Calculated properties

r²SCAN gives CaGeS2 (space group Pmn2_1) an electron density of states mass of 2.0 m_e, an effective density of conduction states at 300 K of 7.1e+19 per cm³, a distance to the next conduction band of 0.00 eV, a hole mass of 0.47 m_e, a hole density of states mass of 1.4 m_e and an effective density of valence states at 300 K of 4.4e+19 per cm³.